Simulation summary

HISS gives Pt6Cu8SnPb (P-1) a density of states within about 0.4 eV of the Fermi energy of 0.215 states/eV per atom.

DFT (PBEsol) predicts that tetragonal LaNiN (P4$_{2}$/mmc) has a density of states within about 0.4 eV of the Fermi energy of 0.573 states/eV per atom, a Voigt–Reuss–Hill shear modulus of 48.05 GPa, a Hill-averaged Young's modulus of 129.1 GPa, a C$_{11}$ of 258.0 GPa, a C$_{12}$ of 96.82 GPa and a C$_{13}$ of 85.40 GPa.

DFT (PBEsol) gives tetragonal RhPtAg (P4/nmm) a density of states within about 0.4 eV of the Fermi energy of 0.947 states/eV per atom, a Voigt–Reuss–Hill shear modulus of 86.44 GPa, a Hill-averaged Young's modulus of 228.3 GPa, a C$_{11}$ of 383.5 GPa, a C$_{12}$ of 113.8 GPa and a C$_{13}$ of 161.2 GPa.

HSE12s predicts that the point defect Pt$_{\mathrm{Ni}}$ (5-fold site) in orthorhombic ScNi$_{2}$Ge$_{3}$ (Fmmm) (site fraction 1/8) has a density of states within about 0.4 eV of the Fermi energy of 0.355 states/eV per atom.

SOGGA11 predicts that Se substituting for N (site 1 of 4) in Hf6TiN7 (R-3m) (4.76% Se) has a density of states within about 0.4 eV of the Fermi energy of 0.338 states/eV per atom.

hybrid DFT (HSE06) gives the point defect V$_{\mathrm{Fe}}$[0] in monoclinic Fe$_{2}$Pt$_{4}$Ni$_{3}$ (C2/m) (36-atom simulation cell) a density of states within about 0.4 eV of the Fermi energy of 0.328 states/eV per atom, a degree of spin polarisation around E$_{F}$ of -35.89 %, a net spin magnetic moment per cell of 41.27 Bohr magnetons and a maximum local spin moment of 3.664 Bohr magnetons.

r2SCAN+SOC gives orthorhombic YHfIr$_{2}$ (Immm) a density of states within about 0.4 eV of the Fermi energy of 0.603 states/eV per atom.

optB86b-vdW gives La6Rh2CoAu (R3) a density of states within about 0.4 eV of the Fermi energy of 0.851 states/eV per atom.

DFT (r2SCAN) gives Sc substituting for Y (next to 7 Pd) in Y4Pd3Cu (Pmm2) (1 in 16) a density of states within about 0.4 eV of the Fermi energy of 0.653 states/eV per atom.

DFT (PBEsol) predicts that the point defect Bi$_{\mathrm{Sb}}$ in cubic AuInSb (F-43m) (site fraction 1/8) has a density of states within about 0.4 eV of the Fermi energy of 0.522 states/eV per atom.

DFT (PBEsol) predicts that the point defect H$_{\mathrm{i}}$[0] in hexagonal NpB$_{2}$ (P6/mmm) (24-atom simulation cell) has a density of states within about 0.4 eV of the Fermi energy of 1.027 states/eV per atom, a degree of spin polarisation around E$_{F}$ of 10.66 %, a net spin magnetic moment per cell of 1.899 Bohr magnetons and a maximum local spin moment of 1.853 Bohr magnetons.

DFT (PBEsol) predicts that a neutral Pt vacancy (7-fold site) in Ca3Pt7Zn2 (C2/m) (36-atom cell) has a density of states within about 0.4 eV of the Fermi energy of 0.496 states/eV per atom.

hybrid DFT (HSE06) predicts that PtPd3Ag2 (P21/m) has a density of states within about 0.4 eV of the Fermi energy of 0.630 states/eV per atom.

MGGAC predicts that rhombohedral Rh$_{2}$PtNiAl$_{4}$ (R-3m) has a density of states within about 0.4 eV of the Fermi energy of 0.486 states/eV per atom.

HSE12 predicts that Ti2NbZn3 (P4/mmm) has a density of states within about 0.4 eV of the Fermi energy of 0.485 states/eV per atom.

HISS predicts that Rh2CuAl3 (P2/m) (remark: doubtful: the cells may differ in a second way, such as a distortion that only some of them made, so their differences needn't come from the stated change) has a density of states within about 0.4 eV of the Fermi energy of 0.293 states/eV per atom.

hybrid DFT (HSE06) predicts that the point defect Sn$_{\mathrm{Sb}}$ in monoclinic Mg$_{2}$RhCoSb$_{2}$ (C2/c) (site fraction 1/8) has a density of states within about 0.4 eV of the Fermi energy of 0.281 states/eV per atom, a degree of spin polarisation around E$_{F}$ of 25.42 %, a net spin magnetic moment per cell of 7.006 Bohr magnetons and a maximum local spin moment of 1.799 Bohr magnetons.

DFT (PBEsol) gives the point defect Ta$_{\mathrm{Ti}}$ in γ-TiAl (P4/mmm) (site fraction 1/16) a density of states within about 0.4 eV of the Fermi energy of 0.862 states/eV per atom.

optB88-vdW predicts that hexagonal Ga$_{2}$AlN$_{2}$P (P6$_{3}$mc) has a density of states within about 0.4 eV of the Fermi energy of 0.052 states/eV per atom.

rVV10 gives the point defect V$_{\mathrm{S}}$[0] (site 2 of 2) in trigonal TiMo$_{3}$S$_{2}$Se$_{6}$ (P3m1) (48-atom simulation cell) a density of states within about 0.4 eV of the Fermi energy of 0.225 states/eV per atom.

DFT (PBEsol) gives the point defect Zr$_{\mathrm{Ti}}$ in hexagonal La$_{3}$TiSb$_{5}$ (P6$_{3}$/mcm) (site fraction 1/4) a density of states within about 0.4 eV of the Fermi energy of 0.369 states/eV per atom.

vdW-DF2 predicts that the point defect As$_{\mathrm{Co}}$ in tetragonal CoSn$_{2}$ (I4/mcm) (site fraction 1/8) has a density of states within about 0.4 eV of the Fermi energy of 0.619 states/eV per atom.

hybrid DFT (HSE06) predicts that the point defect Ga$_{\mathrm{Ge}}$ (5-fold site) in monoclinic La$_{3}$Pd$_{4}$Ge$_{4}$ (C2/m) (site fraction 1/12) has a density of states within about 0.4 eV of the Fermi energy of 0.484 states/eV per atom.

SG4 gives Ti3C2Si (P63/mmc) a density of states within about 0.4 eV of the Fermi energy of 0.304 states/eV per atom.

DFT (PBEsol) predicts that the point defect V$_{\mathrm{Ca}}$[0] (site 1 of 2) in tetragonal Ca$_{8}$As$_{5}$Se (I-4) (28-atom simulation cell) has a density of states within about 0.4 eV of the Fermi energy of 0.436 states/eV per atom.

AM05 predicts that the point defect Sn$_{\mathrm{In}}$ (site 2 of 3) in orthorhombic PtIn$_{5}$ (Fmmm) (site fraction 1/20) has a density of states within about 0.4 eV of the Fermi energy of 0.281 states/eV per atom.

DFT (LDA) predicts that the point defect Au$_{\mathrm{Al}}$ in 211 MAX phase Ti$_{2}$AlC (site fraction 1/8) has a density of states within about 0.4 eV of the Fermi energy of 0.509 states/eV per atom.

mBEEF predicts that the point defect V$_{\mathrm{O}}$[0] (next to 1 In and 1 Sb) in trigonal Ba$_{3}$InSb$_{2}$O$_{9}$ (P-3m1) (45-atom simulation cell) has a density of states within about 0.4 eV of the Fermi energy of 0.061 states/eV per atom.

DFT (r2SCAN) predicts that the point defect Ni$_{\mathrm{Fe}}$ in tetragonal FeRh$_{2}$S$_{4}$ (I4$_{1}$/amd) (site fraction 1/4) has a density of states within about 0.4 eV of the Fermi energy of 0.578 states/eV per atom.

DFT (PBEsol) predicts that the point defect Sn$_{\mathrm{Al}}$ (next to 6 Al and 6 Cu) in rhombohedral Cu$_{3}$Al$_{4}$ (R-3m) (Sn doping level: 25%) has a density of states within about 0.4 eV of the Fermi energy of 0.323 states/eV per atom.

HSE12s predicts that the point defect Zn$_{\mathrm{Ga}}$[0] (site 1 of 3) in tetragonal Ca$_{2}$Cu$_{3}$ZnGa$_{4}$ (P-4m2) (30-atom simulation cell) has a density of states within about 0.4 eV of the Fermi energy of 0.341 states/eV per atom.

HISS predicts that the point defect Ta$_{\mathrm{Mo}}$ in cubic Mo$_{3}$Ni (Pm-3n) (site fraction 1/24) has a density of states within about 0.4 eV of the Fermi energy of 0.764 states/eV per atom.